First-principles data

When substitutional Al on the Ni site at the Σ5(210)[001] symmetric tilt grain boundary of CsCl-type NiAl (1.36 solute atoms per nm²) is calculated with PBEsol (remark: not checked against measurements), the segregation energy from the same sort of site in bulk NiAl (negative if bound) (most stable site) is -1.07 eV.